{"formula": "low-density a-InGaZnO4 model with ρ = 5.24 g·cm⁻³", "case": "O vacancy (charge +1; the missing O was bonded to 2 In and 1 Ga; nearest metals In at 2.4 Å, In at 2.5 Å, Ga at 3.1 Å, Ga at 3.1 Å and In at 3.5 Å)", "xc": "hybrid DFT (HSE06)", "remark": "not checked against measurements; a learned potential made the glass", "relative energy referenced to the average of the two adjacent charge states (if positive, not stable at any Fermi level) [eV]": 0.26}
{"formula": "the reaction Ir(acac)(CO)2(g) + AlH(CH3)2(g) → IrAl(s) + CH3C(O)CHCCH2(g) + 1/3 CH3CCH(g) + 3 CO(g) + 10/3 H2(g)", "case": "acac: acetylacetonate", "xc": "r2SCAN+rVV10//rev-vdW-DF2", "remark": "this method missed its lab check, putting depositions too far uphill", "reaction energy from total electronic energies [eV]": 4.10, "ΔG at 200 °C with each gas at 1 bar [eV]": -0.17, "ΔG at 300 °C with each gas at 1 bar [eV]": -0.91, "ΔG at 400 °C with each gas at 1 bar [eV]": -1.65}
{"formula": "reaction cyclo[C(CF3)CHC(CF3)OSiO]* → SiOC(CF3)(CHC(CF3)(O))* on Rh(211)", "xc": "rev-vdW-DF2", "remark": "not checked against measurements", "reaction energy with each species adsorbed separately [eV]": 0.09}
{"formula": "W substituting for Al at the Σ3 (112)[1-10] symmetric tilt grain boundary in CsCl-type NiAl", "case": "substituting for Al 3.6 Å from the boundary plane, one solute atom per 0.80 nm²", "xc": "DFT (r2SCAN)", "remark": "not checked against measurements", "energy of the segregated solute minus that of the solute on a substitutional site in bulk NiAl [eV]": -0.03}
{"formula": "Heusler ScPd2Sn", "sg": "Fm-3m", "case": "r2SCAN-optimized geometry", "xc": "HSE06 + Boltzmann transport with a constant mean free path", "remark": "not checked against measurements", "orbital MR (B ⊥ I, Bλ = 100 T nm, three-axis average) [%]": 0.98, "orbital MR (B ⊥ I, Bλ = 1000 T nm, three-axis average) [%]": 31, "orbital Δρ∥/ρ0 averaged over three axes at Bℓ = 100 T·nm [%]": 0.67, "orbital Δρ∥/ρ0 averaged over three axes at Bℓ = 1000 T·nm [%]": 20}
{"formula": "bare (010) face of beta-Ga2O3", "case": "N atom (in C2H6N; bonded to 2 C, and to 2 Ga of the surface) of the adsorbed product of the step SiMe3(NMe2) → SiMe3* + NMe2*, adsorbed at a surface density of 0.73 × 10¹⁴ per cm²", "xc": "HSE06 ΔSCF on r2SCAN+rVV10 geometries", "remark": "not checked against measurements; the surface is metastable, as it has a lower form; the product may have lower forms", "N 1s CLS (reference: N bonded to 2 C and 1 Si in gaseous TMSDMA) [eV]": 1.21}
{"formula": "individual P atom on a suspended, defect-free single-layer h-BN membrane", "xc": "HSE06-D3(BJ) on r2SCAN+rVV10 geometries", "remark": "barely checked against measurements", "BE at the most stable site (vs. gas-phase atom, positive if bound) [eV]": 0.16}
{"formula": "Hf3P2", "sg": "Pnma", "xc": "rev-vdW-DF2", "remark": "not checked against measurements", "formation free energy at 200 °C with harmonic phonons, referenced to solid Hf and black phosphorus [eV/atom]": -1.152, "formation free energy at 300 °C with harmonic phonons, referenced to solid Hf and black phosphorus [eV/atom]": -1.147, "formation free energy at 400 °C with harmonic phonons, referenced to solid Hf and black phosphorus [eV/atom]": -1.142}
{"formula": "BH2N(C(CH3)(NCH3))(CH3) on Ni(111)", "xc": "rev-vdW-DF2", "C-C bond length of the adsorbed species [angstrom]": 1.50}
{"formula": "one C atom filling a single Al vacancy 2.1 Å beneath the Al/Co-terminated (110) facet of CoAl", "case": "C does not stay on-site when relaxed", "xc": "RPBE on rescaled rev-vdW-DF2 geometries", "remark": "the same calculation in rev-vdW-DF2 missed its lab check on pure metals", "substitution energy E_subst with CH4 gas minus 2 H2 as the C source and solid Al as the Al sink [eV]": 4.36, "energy change on moving the impurity to this site from an equivalent site 4.1 Å below the surface [eV]": -0.80}
{"formula": "the aqueous cleavage of the Si-N bond of Si(NH2)3-NHSiF3 (a cluster model of silicon nitride) by acid hydrolysis with H3O⁺", "case": "3 further explicit waters, etchant at 1 mol/L, associative path", "xc": "LC-ωPBE-D3(BJ)/SMD//B3LYP-D4", "remark": "this method missed its lab check; probably overstates the barrier, as another protonated group would leave first; ωB97M-V's Si-N barriers are far below those from measured etch rates", "ΔG‡ at 25 °C (maximum rise in G from the reactants or any prior minimum) [kJ/mol]": 115.7, "per-bond log10 TST rate (rate in s⁻¹) for 1 M etchant at T = 25 °C": -7.5}
{"formula": "iridium (Ir)", "sg": "Fm-3m", "case": "free-standing 0.44 nm thick (111) film, 2 monolayers, 300 K, transport along [10-1]", "xc": "RPBE on rescaled r2SCAN geometries", "remark": "not checked against measurements", "G_ball/W (ΔEF = -0.2 eV) [G₀/nm]": 12.8, "G_ball/W (ΔEF = -0.1 eV) [G₀/nm]": 12.3, "G_ball/W (ΔEF = +0.1 eV) [G₀/nm]": 12.7, "G_ball/W (ΔEF = +0.2 eV) [G₀/nm]": 11.7}
{"formula": "WCl5(ads) on clean Co(0001)", "case": "not dissociated, surface concentration 1.19E14 cm-2", "xc": "vdW-DF2", "remark": "the same calculation in r2SCAN+rVV10 missed its lab check", "E_ads (negative for stable adsorption) [eV]": -2.23}
{"formula": "HfO2", "sg": "Pca21", "case": "Br on O's site, on the 4a site with 3 Hf + 1 O neighbours at a mean 2.21 Å", "xc": "DFT (r2SCAN)", "remark": "this charge state isn't settled", "nearest-neighbor Br-Hf distance (charge state -4) [angstrom]": 2.47, "Br displacement from the ideal lattice site, charge state -4 [angstrom]": 0.28, "nearest-neighbor Br-Hf distance (charge state -5) [angstrom]": 2.45, "Br displacement from the ideal lattice site, charge state -5 [angstrom]": 0.23}
{"formula": "amorphous Si2N2O with 1.7 NH2, 3.4 OH and 3.4 NH per nm²", "case": "etch step (*NH)2(*O)Si(OH) + HCl(g) → (*NH)(*O)SiCl(OH) + *NH2 (HCl breaking the Si-N back bond), at the Si that starts bonded to O at 1.62, O at 1.66, N at 1.70 and N at 1.73 Å, whose 1.73 Å bond breaks, 1.18 nm² cell", "xc": "HSE06-D3(BJ)//r2SCAN+rVV10", "remark": "not checked against measurements; its edge-sharing tetrahedra may be unusually reactive; one patch of a glass that a learned potential made; one site of one small amorphous model; the surface is metastable, as it has a lower form", "energy of the product state with respect to the non-interacting reactants [eV]": -0.58}
{"formula": "rutile germanium dioxide", "case": "N–vacancy defect pair (N_{O}–Va_{O}), charge-state-specific ground-state geometry", "xc": "DFT (r2SCAN)", "remark": "not checked against measurements", "ΔV_rel (q = +2, EF = EV) [Å^3]": 4.6, "ΔV_rel (q = +2, EF = EC) [Å^3]": 21.1}